{"formula": "BeGeN2", "sg": "Pmc2_1", "xc": "r2SCAN+rVV10", "atomic volume [Å³ per atom]": 9}
{"formula": "In16O17", "sg": "Cm", "case": "(010) surface", "xc": "DFT-r2SCAN", "specific surface energy [J/m²]": 1.6}